First-principles data

crystal	symmetry	case	theory	remark	result
(10-10) surface of GaN with one OH group bonded to each outermost gallium and one hydrogen atom to each outermost nitrogen	-	band of the Ga-O stretch of OH bonded to Ga (mixed with the antisymmetric Ga-N stretch of NH bonded to three Ga; 6 modes per cell), 1.0 nm² cell	r2SCAN+rVV10	-	harmonic frequency ω of the band's lowest-frequency mode 618 1/cm; highest harmonic normal-mode frequency within the band 648 1/cm
the transition state in the aqueous cleavage of the Ga-N bond of Ga(OH)F(H2O)-NHGa(OH)2(H2O) (a cluster model of GaN) by OH⁻	-	3 further explicit waters, etchant at 1 mol/L, hydrolysis; at this point: Ga-N breaks	ωB97M-V/SMD//B3LYP-D4	-	bond order (Wiberg) of the Ga–N linkage to the departing fragment 0.10; IAO partial charge of the central Ga 1.36 e; IAO charge q(N) of the leaving atom -0.99 e
polar orthorhombic (Pca21) Hf0.5Zr0.5O2 with Sr on 6.25% of the cation sites and Ta on 12.5% of the cation sites	-	stress-free, one quasi-random Hf13Zr13Ta4Sr2O64 cell, uniform polarization reversal through the tetragonal structure	PBEsol	the same calculation in r2SCAN+rVV10 missed its lab check; real films switch at far lower fields	intrinsic coercive field from the maximum slope of the switching path, forward 8.8 MV/cm; intrinsic Ec from the steepest slope of the path (backward) 13.7 MV/cm
the gas-phase ligand exchange HfH3(CH3O) + SiH4 → HfH4 + SiH3OCH3	-	-	ωB97M-V//ωB97X-D3(BJ)	not checked against measurements	ΔrH(298 K) 138.6 kJ/mol; molar Gibbs energy change on reaction at 100 °C and a pressure of 1 bar 137.2 kJ/mol; molar Gibbs energy change on reaction at 200 °C and a pressure of 1 bar 136.5 kJ/mol; molar Gibbs energy change on reaction at 300 °C and a pressure of 1 bar 135.7 kJ/mol; molar Gibbs energy change on reaction at 400 °C and a pressure of 1 bar 134.9 kJ/mol
Al2O3 film on the GaN(0001) substrate	-	O atom (bonded to 1 H at 0.97 Å and 2 Al at 1.81 to 2.01 Å; bonded to the added H; 2.9 Å into the amorphous Al2O3 from the interface at the Ga face (0001) of GaN) at interstitial H (charge +1; 2.6 Å into the amorphous Al2O3 from the interface at the Ga face (0001) of GaN) in a stack	r2SCAN ΔSCF on HSE06 geometries	atoms' shifts narrowly missed their lab check; one small model of the interface; the glass has partly ordered	ΔEB(O 1s) relative to the same atom in the defect-free system 2.56 eV
α-AlF3(01-12), six-coordinated site	-	ligand transfer F* + AlCl(CH3)2 → Cl* + AlF(CH3)2, which hands Cl to a top Al atom (originally bonded to 6 F; already with 2 Cl in place of as many F), 1.92 nm² cell	ωB97M-V//r2SCAN+rVV10	not checked against measurements; the ligand ends on another atom	overall reaction energy, separated reactants to separated products 0.10 eV
amorphous In-Ga oxide (In:Ga = 1:2)	-	O atom (bonded to 1 In and 2 Ga; 3.69 Å from the defect) at interstitial H (charge +1; as a hydroxyl; nearest metals Ga at 2.6 Å, Ga at 2.6 Å, Ga at 2.7 Å, Ga at 3.1 Å and In at 3.3 Å)	r2SCAN	such values missed their lab check; a learned potential made the glass; includes a lasting rearrangement of the glass	C_Q (e²qQ/h) of ¹⁷O 4.93 MHz; quadrupole asymmetry parameter η 0.21
wurtzite InN	P63mc	Mo on In's site, charge +3, no free-carrier scattering, 1e20 defects/cm³, averaged over directions	HSE06 (partly with r2SCAN force constants) + T-matrix and Boltzmann transport	the same calculation in r2SCAN missed its lab check on dopants that give free carriers; the defect's scattering is probably a little low; the change in the bonds probably reaches beyond the atoms calculated; from a small supercell, whose images affect the defect strongly	κ_lat(200 K) 80.8 W/m·K; κ_lat(400 K) 43.9 W/m·K; κ_lat(600 K) 31.2 W/m·K
PtAl2	Fm-3m	-	PBEsol + non-self-consistent spin-orbit coupling on rescaled r2SCAN geometries	not checked against measurements	bulk Sharvin conductance per unit area in the [1-10] direction at 300 K 0.857 ×10¹⁵ S/m²
reaction Ni(iPr-amd)2* + H* → Ni(iPr-amd)* + HiPr-amd* on Ni/Si-terminated NiSi(010) (axes b < a < c)	-	HiPr-amd: N,N'-diisopropylacetamidine, iPr-amd: N,N'-diisopropylacetamidinate	RPBE//rev-vdW-DF2	this method puts whole depositions too far uphill; the surface itself rearranges; may include a sideways shift of the top layer, which this method favours	reaction energy E_rxn, non-interacting separate adsorbates -2.43 eV
O-deficient, C-doped monoclinic Hf0.5Zr0.5O2 (P21/c), 3.12% of anion sites holding C and 3.12% of O sites empty for charge neutrality	-	stress-free, one quasi-random Hf16Zr16C2O60 cell	LDA	not checked against measurements	energy referenced to the polar Pca21 structure -36.5 meV per formula unit
F at the Σ11 (332)[1-10] STGB in fcc Cu	-	substituting for Cu, 3.34 solute atoms per nm²	LAK + Landauer transport	the same calculation in r2SCAN missed its lab check on pure metals' clean boundaries; the solute changed the boundary's structure; may not be converged	excess specific resistance relative to the clean boundary 0.323 fΩ m²; RA product 0.510 fΩ m²; R̄ 36.4 %; Landauer–Büttiker conductance per unit area 0.7133 ×10¹⁵ S/m²